First-principles data

ωB97M-V//r2SCAN+rVV10 predicts that the reaction O-H* + O-SbCl2* → (O)2SbCl* + HCl (later ligand exchange; following O-H* + SbCl3 → O-SbCl2* + HCl; the grafted Sb is bonded to one O of the surface) on amorphous SiO2 with 4.1 OH per nm² (1.45 nm² cell) (remark: r2SCAN+rVV10 missed its lab check on barriers; one patch of a glass that a learned potential made) has an E_act, greatest rise from an energy minimum to a first-order saddle point of 0.93 eV and an E_rev‡, largest minimum-to-saddle rise of 0.61 eV.